Task: estimate the r2SCAN on HSE06 geometries result for a Ti-site vacancy in rutile O2Ti (P42/mnm) (charge -1, spin 1/2, about C1 symmetry, nucleus: O with 3 Ti at 1.89 to 2.03 Å, 2.46 Å from the atom with the most spin) (remark: this charge is never the stable one; the state is in doubt; in a test radical the isotropic part was over 25% off the all-electron value).
Answer: isotropic ¹⁷O hyperfine coupling a -13.0 MHz and axial ¹⁷O hyperfine coupling b (A∥ = a + 2b) -6.57 MHz

Task: estimate the r2SCAN ΔSCF on r2SCAN+rVV10 geometries result for a Pd atom (bonded to 4 O) of gaseous bis(hexafluoroacetylacetonato)palladium (Pd(hfac)2) (molecule in vacuo) (remark: its lab check passed, but lacked some of these elements; functionals disagree widely; less sure for a transition metal in a compound).
Answer: core-level Pd 3d5/2 binding-energy shift (relative to Pd bonded to 8 C in gaseous PdCp(allyl)) 1.79 eV, initial-state part of the Pd 3d5/2 shift (relative to Pd bonded to 8 C in gaseous PdCp(allyl)) 1.98 eV and final-state (screening) part of the Pd 3d5/2 shift (relative to Pd bonded to 8 C in gaseous PdCp(allyl)) -0.19 eV

Task: estimate the LC-ωPBE-D3(BJ)/SMD//B3LYP-D4 result for the reaction of H2O with GeCl(OH)3 in water to give HCl and Ge(OH)4 (in pure water, 1 M undissociated molecules, continuum solvation only) (remark: checked against only a few measurements).
Answer: Gibbs energy of reaction at 25 °C 24.9 kJ/mol

Q: What does ωB97M-V//ωB97X-D3(BJ) give for the gas-phase dissociative ionization e⁻ + SnCl3(OtBu) → SnCl3 + OtBu⁺ (rearranged) + 2 e⁻ (remark: not checked against measurements)?
A: The thermochemical threshold energy at 0 K is 9.02 eV.

Q: What does DFT-PBEsol give for diffusion of the Si vacancy along the coincidence interface of tetragonal WSi2(110) with N-terminated TiN(111) (4:9 heterointerface supercell, azimuthal angle 0.2°, misfit strain of 1.2% and 0.4% accommodated in TiN) (remark: the same calculation in r2SCAN missed its lab check; an idealized interface)?
A: The migration barrier (along [-111]) is 0.84 eV, the migration barrier (in the plane, perpendicular to [-111]) is 0.84 eV, the migration barrier in the easiest direction minus the bulk's is 0.17 eV and the migration barrier in the easiest direction minus the bulk's, plus the segregation energy is -0.71 eV.

Q: What does LAK + Boltzmann transport with a constant mean free path give for T1-Mo5Si3 (r2SCAN-relaxed structure) (remark: not checked against measurements)?
A: The transverse orbital magnetoresistance Δρ/ρ (averaged over three axes, with field times mean free path at 100 T nm) is 2.1 %, the transverse orbital magnetoresistance Δρ/ρ (averaged over three axes, with field times mean free path at 1000 T nm) is 53 %, the longitudinal orbital magnetoresistance Δρ/ρ (averaged over three axes, with field times mean free path at 100 T nm) is 1.0 % and the longitudinal orbital magnetoresistance Δρ/ρ (averaged over three axes, with field times mean free path at 1000 T nm) is 16 %.

Task: estimate the transition-state theory on r2SCAN+rVV10 result for (benzene)(1,3-cyclohexadiene)ruthenium adsorbed on a full inhibitor layer of acetylacetone (enol) (bound by Hacac → C5H7O2* + ½ H2; 3.4 per nm²), less one molecule per cell, on clean TiN(100) (supercell area 1.78 nm², p_gas = 10 Pa) (remark: not checked against measurements; its electronic state is in doubt; with estimated vibrations).
Answer: log10 of the equilibrium fractional coverage by the intact molecule, ignoring reactions (250 °C) -8.9

Q: What does DFT-r2SCAN give for an O atom (bonded to 3 In; 2.81 Å from the defect) at an O vacancy holding one H (charge +1; as H on metal; the missing O was bonded to 3 In and 1 Zn; nearest metals Zn at 1.8 Å, In at 2.2 Å, In at 2.3 Å, In at 2.5 Å and In at 3.6 Å) in a-InGaZnO (In:Ga:Zn = 5:1:3) (remark: such values missed their lab check; a learned potential made the glass)?
A: The quadrupole coupling C_Q of ¹⁷O is 4.86 MHz and the field-gradient asymmetry η is 0.34.

Q: What does LAK on r2SCAN geometries give for an O atom (bonded to 1 In, 1 Ga and 1 Zn; 3.50 Å from the defect) at an O vacancy holding two H (charge 0; as two H on metals; the missing O was bonded to 2 In and 2 Zn; nearest metals In at 2.2 Å, In at 2.2 Å, Zn at 2.6 Å, Zn at 3.1 Å and In at 3.7 Å) in a-InGaZnO (In:Ga:Zn = 2:1:2) (remark: such values missed their lab check; a learned potential made the glass)?
A: The quadrupole coupling C_Q of ¹⁷O is 3.80 MHz.

Task: estimate the r2SCAN on r2SCAN+rVV10 geometries result for a freestanding HfO2 membrane with (110) faces and 6 cation layers, derived from the tetragonal P42/nmc polymorph (indices for (a, b, c) = (3.6, 3.6, 5.2) Å, 2 NH3(ads) per 26 Å² on each side) (remark: not checked against measurements; the film left that phase as it relaxed, and what it became depends on the search; the phase may yet survive in DFT; the bare film was held to its symmetry).
Answer: energy change from the bare film (per NH3 taken up, negative if favorable) -1.389 eV

Q: What does PBE0-D3(BJ)//ωB97X-D3(BJ) give for H-atom loss on electron ionization of gaseous WH5 (products: WH4⁺ + H + 2 e⁻) (remark: not checked against measurements)?
A: The thermochemical threshold energy at 0 K is 11.21 eV.

Q: What does PBEsol + Boltzmann transport with a constant relaxation time give for B2LaOs2 (Fddd) (relaxed using the r2SCAN functional, a the shortest axis and c the longest) (remark: the same calculation in r2SCAN missed its lab check on Hall coefficients for a constant mean free path; the mean Hall coefficient's sign depends on the scattering that is assumed; so anisotropic that a polycrystal's value can lie far from the mean)?
A: The ordinary weak-field Hall coefficient at 295 K (negative if electron-like) (field along a) is -5.91 ×10⁻¹⁰ m³/C, the ordinary weak-field Hall coefficient at 295 K (negative if electron-like) (field along b) is -3.28 ×10⁻¹⁰ m³/C, the ordinary weak-field Hall coefficient at 295 K (negative if electron-like) (field along c) is 0.578 ×10⁻¹⁰ m³/C and the ordinary weak-field Hall coefficient at 295 K (negative if electron-like) (averaged over directions) is -2.87 ×10⁻¹⁰ m³/C.

Q: What does DFT (LDA) give for boron-doped wurtzite GaN (12.5% of cation sites) (zero pressure, one Ga42B6N48 SQS) (remark: not checked against measurements)?
A: The static permittivity perpendicular to c (at fixed strain) is 9.94 and the static permittivity along c (at fixed strain) is 11.13.

Q: What does LAK on r2SCAN geometries give for a Zn atom (bonded to 5 O; to 4 O without the defect; 3.84 Å from the defect) at an O vacancy holding one H (charge +1; as H on metal; the missing O was bonded to 1 In, 1 Ga and 2 Zn; nearest metals Ga at 1.9 Å, In at 2.3 Å, Zn at 2.6 Å, Zn at 3.1 Å and In at 3.6 Å) in am-InGaZnO4 (remark: such values missed their lab check; a learned potential made the glass; includes a lasting rearrangement of the glass)?
A: The quadrupole coupling C_Q of ⁶⁷Zn is -22.0 MHz.

Task: estimate the DFT-HSE06 result for a vacancy of Se beside a vacancy of Se across the layer in free-standing monolayer 1T-SnSe2.
Answer: highest stable charge 2 e and lowest stable charge 0.00 e

Task: estimate the HSE06 on r2SCAN geometries result for an ordered alloy formed by replacing 1 out of every 16 C atoms with Ga in C (Fd-3m) (neutral C15Ga supercell, space group F-43m, (111)[11-2] shear, all other stress components relaxed) (remark: on a coarse k-mesh that may miss the band edges).
Answer: band gap (from the highest filled to the lowest empty level, so zero if the guest adds carriers, at r2SCAN's highest stress) 0.00 eV

Task: estimate the DFT-r2SCAN result for an O atom (bonded to 4 In at 2.11 to 2.36 Å) in am-In2O3 (defect-free, melt-quenched sample 2) (remark: such values missed their lab check; a learned potential made the glass).
Answer: quadrupole coupling C_Q of ¹⁷O 3.91 MHz and field-gradient asymmetry η 0.75

Task: estimate the harmonic transition-state theory on RPBE//rev-vdW-DF2 result for the dissociation of adsorbed O3 into adsorbed O2 and O on Ru(10-11) (remark: it probably has a faster way to split; no saddle, as the path falls straight to the products; a reactant or product has no intact minimum).
Answer: log10 of the backward rate constant in s⁻¹ (300 °C, per site at unit coverages) -11.2

Task: estimate the ωB97M-V//ωB97X-D3(BJ) result for gaseous ZnCl2(NCMe) (name: (acetonitrile)dichlorozinc).
Answer: Zn 4s share of the extra electron's orbital in the fragmented anion 57 %, Cl 3p share of the extra electron's orbital in the fragmented anion 23 %, share of the extra electron's orbital in the fragmented anion that lies outside the free atoms' occupied shells 16 % and root-mean-square radius of the extra electron's orbital in the fragmented anion 2.1 Å

Task: estimate the PBEsol ΔSCF on r2SCAN+rVV10 geometries result for a C atom (in C4HF5; bonded to H and 2 C) of reacted hexafluorobutadiene (split into C4HF5 (with H from the slab, on N) and F (with no bond to the surface)) on (3NH2 + NH3)/AlN(0001) with one adsorbate on each top-layer Al (areal coverage of 1.00 per square nanometer) (remark: its lab check passed, but had no case like this; the slab has an unscreened polarization field; the slab's own field lowers the top's lines by roughly 0.55 eV against the substrate's; other products may be lower).
Answer: core-level C 1s binding energy (from the vacuum level of the adsorbate-free surface, calibrated to one measured line) 288.84 eV

Task: estimate the ωB97M-V/SMD//B3LYP-D4 with 12 explicit outer waters plus a DLPNO-CCSD(T) correction found without them result for [Ta(O2)2(OH)2(H2O)]⁻ = [Ta(O2)2(OH)3]²⁻ + H⁺ (aqueous) (ligand, in any protonation state: peroxide) (remark: the same calculation in ωB97M-V/SMD missed its lab check; the method's mean absolute error on like measurements is 1.9 log units).
Answer: pKa at 25 °C 9.9

Task: estimate the B2GP-PLYP-D3(BJ)//ωB97X-D3(BJ) result for the gas-phase dissociative ionization e⁻ + InMe(NiPr2) → In(NiPr2)⁺ + CH3 + 2 e⁻ (remark: not checked against measurements).
Answer: thermochemical threshold energy at 0 K 7.26 eV

Task: estimate the optB86b-vdW result for an antiparallel bilayer of HfSe2 sliding from AbC AcB to AbC BaC stacking (at +4% biaxial strain, sites lettered from the bottom, anions in capitals) (remark: not checked against measurements; sensitive to the choice of valence shells).
Answer: energy of a shear domain wall (Frenkel-Kontorova model) 0.620 eV/nm, energy of a tensile domain wall (Frenkel-Kontorova model) 0.926 eV/nm and width of a tensile domain wall (Frenkel-Kontorova model) 6.41 nm

Task: estimate the transition-state theory on optB88-vdW//r2SCAN+rVV10 (no better than guessing on published processes) result for the initial uptake of Mo(CO)6 after the inhibitor 3-hexyne (100 Pa; a layer with a one-molecule gap in each cell wherever it stays) on W(110) (bare) against a-Si3N4 terminated by NH2 at 4.3 per nm² and NH at 4.3 per nm² (10 Pa precursor partial pressure) (remark: r2SCAN+rVV10 missed its lab check on sticking probabilities; first steps on ideal surfaces, not a film's selectivity; one patch of a glass that a learned potential made; the slab has a lower form; this approach missed its lab check on selectivity; uptake on W(110) may be too high).
Answer: log10 of the uptake rate on W(110) over that on Si3N4 (150 °C) 10.4, log10 of the uptake rate on W(110) over that on Si3N4 (250 °C) 9.2 and log10 of the uptake rate on W(110) over that on Si3N4 (350 °C) 8.4